Formula & Symmetry & System & Theory & Remark & Result \\
\hline
amorphous AlN & - & one Ne atom, at one cell's lowest site, centred 2.26 Å from the nearest atom of the undisturbed glass, closest contact Ne to N 2.39 Å, at rest & r2SCAN+rVV10 & a learned potential made the glass & harmonic wavenumber of the guest with the glass held still (highest mode) 330 cm-1; harmonic wavenumber of the guest with the glass held still (2nd highest mode) 190 cm-1; harmonic wavenumber of the guest with the glass held still (3rd highest mode) 170 cm-1 \\
the gas-phase reaction Pt(CH3)3Cp → Pt(CH3)2 + cyclo[CH(CH3)CHCHCHCH] & - & - & PBE0-D3(BJ) & the same calculation in ωB97M-V missed its lab check on main-group barriers & activation enthalpy at 298 K (one step) 192.0 kJ/mol; activation entropy at 298 K and 1 bar (one step) -20 J/(mol K) \\
monoclinic HfO₂(1̄11) bearing 2.3 terminal and 2.3 bridging OH groups per nm², after uptake of 1.5 HF per nm² & - & 1.31 nm² cell & r2SCAN+rVV10 & - & highest occupied level of the slab (relative to vacuum) -6.68 eV; lowest unoccupied level of the slab (relative to vacuum) -1.86 eV \\
O_i defect in amorphous In-Zn oxide, cation ratio In:Zn = 2:1 & - & at a site where it rests at charge 0 as a peroxide ion, with O bonded to In at 2.26 Å, In at 2.31 Å, In at 2.34 Å, and O bonded to In at 2.22 Å, In at 2.33 Å, Zn at 2.47 Å & r2SCAN & a learned potential made the glass; not checked against measurements, and a related check on crystals missed; the RPA puts such levels lower in energy; one site in one model & transition level below conduction band (0/-2) 0.49 eV \\
Al₃Sc (scandium trialuminide) & Pm3̄m & Mg substituting for Sc & RPBE + defect scattering theory & not checked against measurements & residual resistivity in the dilute limit 7.57 μΩ cm per at.% \\
decomposition CH₃CH* → CH₃C* + H* over Al-terminated γ-TiAl(110) & - & - & optB88-vdW//rev-vdW-DF2 & not checked against measurements & reaction energy (each species adsorbed separately) -0.41 eV \\
the gas-phase reaction GeMe3(NiPr2) → GeHMe3 + iPrN=CMe2 & - & - & ωB97M(2)//PBE0-D3(BJ) & not checked against measurements & activation enthalpy at 298 K (one step) 296.8 kJ/mol \\
tetragonal (P42/nmc) Hf0.5Zr0.5O2 with Se on 3.12% of the anion sites & - & stress-free, one quasi-random Hf16Zr16O62Se2 cell & HSE06 & the same calculation in r2SCAN+rVV10 missed its lab check; the tetragonal cell is distorted, and is tetragonal only on average; functionals disagree widely & mean static permittivity (at fixed strain) 29.2; lowest principal static permittivity (at fixed strain) 19.7; middle principal static permittivity (at fixed strain) 32.4; highest principal static permittivity (at fixed strain) 35.6 \\
bare Co(0001) & - & Cl atom (bonded to Si, and to Co of the surface) of intact adsorbed SiMe3Cl, coverage 1.19 per nm² & PBEsol ΔSCF on r2SCAN+rVV10 geometries & its lab check passed, but had no case like this; at best metastable, as a reacted form is lower & core-level Cl 2p3/2 binding energy (from the Fermi level, calibrated to one measured line) 199.59 eV \\
amorphous Ga-Zn oxide (Ga:Zn = 1:5) & - & Zn atom (bonded to 4 O; 3.05 Å from the defect) at interstitial H (charge +1; as a hydroxyl; nearest metals Zn at 2.4 Å, Zn at 2.5 Å, Zn at 2.5 Å, Zn at 2.6 Å and Zn at 2.6 Å) & HSE06 on r2SCAN geometries & such values missed their lab check; a learned potential made the glass & quadrupole coupling C_Q of ⁶⁷Zn -19.2 MHz \\
amorphous InGaZnO4 (cooled at 3 K/ps) & - & O atom (bonded to 1 In, 1 Ga and 1 Zn; to 1 In, 1 Ga and 2 Zn without the defect; 2.96 Å from the defect) at interstitial H (charge -1; as H on metal; nearest metals Zn at 1.7 Å, In at 2.0 Å, Ga at 2.4 Å, Zn at 3.0 Å and Ga at 3.1 Å) & r2SCAN & not checked against measurements; a learned potential made the glass; usually not the lowest form at this charge; without the cell's charged background, about 0.2 eV higher per unit of positive charge; with the core hole its sign may differ & initial-state O 1s binding-energy shift (relative to its element's mean in the defect-free film) -0.11 eV; initial-state O 1s binding-energy shift (relative to the same atom without the defect) -0.39 eV \\
gaseous InF(OH) & - & name: fluoro(hydroxo)indium & r2SCAN-D4//ωB97X-D3(BJ) & not checked against measurements & vertical ionization energy 9.34 eV; adiabatic ionization energy 8.42 eV; vertical electron affinity 2.16 eV; adiabatic electron affinity 2.66 eV; anion vertical detachment energy 2.96 eV \\
Na-Sn compound Na₅Sn₂ & R3̄m & r2SCAN structure & r2SCAN with spin–orbit coupling + Boltzmann transport with a constant relaxation time & the same calculation in r2SCAN missed its lab check on Hall coefficients for a constant mean free path; a component's sign depends on the scattering that is assumed & ordinary weak-field Hall coefficient at 295 K (negative if electron-like) (field along a) 14.6 ×10⁻¹⁰ m³/C; ordinary weak-field Hall coefficient at 295 K (negative if electron-like) (field along c) 2.08 ×10⁻¹⁰ m³/C; ordinary weak-field Hall coefficient at 295 K (negative if electron-like) (averaged over directions) 10.4 ×10⁻¹⁰ m³/C \\
one Li atom on free-standing pristine monolayer 1H-WS2 & - & where it lands, in a periodic sheet of 81 atoms & r2SCAN+rVV10 & the spin state depends on the k-mesh & highest filled level relative to the vacuum (on the atom's side) -3.56 eV; lowest empty level relative to the vacuum (on the atom's side) -3.49 eV \\
polar orthorhombic (Pca21) HfO2 with Y on 6.25% of the cation sites, Gd on 6.25% of the cation sites and compensating vacancies on 3.12% of the O sites & - & stress-free, one quasi-random Hf28Y2Gd2O62 cell & r2SCAN+rVV10 & - & mean Born effective charge of Y 3.96 e; mean Born effective charge of Hf 5.13 e; mean Born effective charge of Gd 3.98 e; mean Born effective charge of O -2.57 e \\
N_Mo in MoSi₂(101̄1) (hexagonal, Si termination, site depth 2.4 Å) & - & N relaxes off the site & BEEF-vdW on rescaled rev-vdW-DF2 geometries & the same calculation in rev-vdW-DF2 missed its lab check on pure metals; metastable, as the impurity lies lower away from the site & substitution energy (N taken from gaseous NH3 minus 3/2 H2, Mo returned to solid Mo) 3.39 eV; segregation energy (from the like site 4.6 Å deep, negative if this site is favored) -1.29 eV \\
3C-SiC (F-43m) containing 1.5×10²¹ cm⁻³ of substitutional Ga_C (3.12% of the C sublattice) & - & periodic array of neutral dopants, at the undoped r2SCAN lattice, no spin-orbit coupling & HSE06 on r2SCAN geometries & not checked against measurements; one dopant per cell can't show mixed charge states & number of free carriers per dopant in the host's bands 0.00 \\
reaction 2 Co(iPr-dad)2(g) + SiCl4(g) → Co2Si(s) + 4 CH3CN(g) + 2 C2H4(g) + 10 C2H2(g) + 4 H2(g) + 4 HCl(g) + 4 NH3(g) & - & iPr-dad: 1,4-diisopropyl-1,4-diazabutadiene & rev-vdW-DF2 & this method missed its lab check, putting depositions too far uphill & electronic reaction energy 32.94 eV; reaction free energy with each gas at 1 bar (200 °C) 11.29 eV; reaction free energy with each gas at 1 bar (300 °C) 7.38 eV; reaction free energy with each gas at 1 bar (400 °C) 3.47 eV \\
the aqueous cleavage of the Si-N bond of Si(NH2)2(OH)-NHSiH3 (a cluster model of silicon nitride) by HO2⁻ (keeping its O-O bond) & - & 3 further explicit waters, etchant at 1 mol/L, an alternative to the lowest path found, associative path & ωB97M-V/C-PCM//B3LYP-D4 & this method missed its lab check; ωB97M-V's Si-N barriers are far below those from measured etch rates & Gibbs energy barrier at 25 °C (largest rise from the reactants or any minimum reached first) 54.7 kJ/mol \\
TaSi₂ (tantalum disilicide) & P6₂22 & Ag diffusion via vacancies, on Ta's site, paired with a vacancy of Ta & r2SCAN & - & Bader charge of Ag (in the lowest state) -0.14 e; magnetic moment of Ag (in the lowest state) 0.0 μB; relaxation volume (in the lowest state) -1.0 Å³; shortest Ag-Si distance (in the lowest state) 2.60 Å; shortest Ag-Ta distance (in the lowest state) 3.23 Å \\
pristine Ru(0001) & - & band of the skeletal bend at N bonded to two C, Hf and Ru (the lower in wavenumber of 2 such; one mode per cell) at the reacting site after the step Hf(NMe2)4 → Hf(NMe2)3* + NMe2*, 1.0 nm² cell & rev-vdW-DF2 & such values missed their lab check in r2SCAN+rVV10; the product may have lower forms & harmonic wavenumber 410 cm-1 \\
gas-phase dissociative electron attachment e⁻ + MoCl5(NHtBu) → MoCl5⁻ + NHtBu & - & - & PBE0-D3(BJ)//ωB97X-D3(BJ) & not checked against measurements; the neutral has a lower form & thermochemical threshold energy at 0 K -2.74 eV \\
N2 adsorbed on Ge(100)-(2×1), with one H on each dimer atom & - & coverage 0.78 per nm², intact & rev-vdW-DF2//r2SCAN+rVV10 & not checked against measurements & adsorption energy (negative if bound) -0.10 eV \\
pristine W(110) & - & reaction [CH2O]* + Ru(EtCp)2 → EtCp* + [CH2O]Ru(EtCp)* (Ru(EtCp)2 = bis(ethylcyclopentadienyl)ruthenium) at a full inhibitor layer of trimethoxy(propyl)silane (bound by Si(nPr)(OMe)3 → SiC5H13O2* + CH2O* + ½ H2; 2.0 per nm²), 1.48 nm² cell & r2SCAN+rVV10 & not checked against measurements; from a constrained structure, not a true saddle & transition-state energy (relative to the separated reactants) 4.85 eV; activation barrier (from the adsorbed state) 5.88 eV \\